First-principles data

Crystal & Symmetry & Method & Remark & Energy relative to the composition-weighted average of CsRbCd2Sb2 and CsRbCd2As2 in their P4mm forms [meV atom⁻¹] \\
\hline
CsRbCd2SbAs & Imm2 & vdW-DF-cx & doubtful: it includes the strain energy of another functional's geometry & 10.57 \\